Crystal & Symmetry & System & Method & Result \\
\hline
CsRbSnI$_6$ & #216 & -1.5% (111) biaxial strain & PET-OMat-S (machine-learned potential) & V/N 46.8 Å³/atom \\
ordered Hg$_{0.5}$Cd$_{0.5}$Se$_{0.5}$Te$_{0.5}$ & #160 & - & DFT (PBEsol) & density ρ 6.862 g/cm^3; avg. NN distance r$_{NN}$ 2.697 Å; cell length a 4.467 Å; c lattice constant 21.83 Å; mean distance between the cadmium site and the 4 closest atoms 2.721 Å \\